First-principles data

rutile TiO2, Cu-for-Ti substitution, charge 0, spin 3/2, about C1 symmetry, nucleus: Ti with 6 O at 1.81 to 2.14 Å, 3.06 Å from the atom with the most spin by PBEsol on HSE06 geometries (remark: hardly checked against measurements for such a metal; a lower, rearranged state exists) => isotropic hyperfine parameter a for ⁴⁷Ti 0.94 MHz, ⁴⁷Ti anisotropic hyperfine coupling b (A∥ = a + 2b) -0.12 MHz